{"compound": "NbMoAs₂", "space_group": "Pc", "system": "periodic 2/2 multilayer", "method": "PBEsol", "ΘD (elastic) [K]": 448.4}
{"compound": "CaPbCu₄O₆", "space_group": "P2₁/m", "system": "periodic 2/2 multilayer", "method": "PBEsol+DMFT", "maximum PM-phase persistent d-shell moment [μ_B]": 0.827, "largest unscreened (instantaneous) d-shell local moment [μ_B]": 0.939}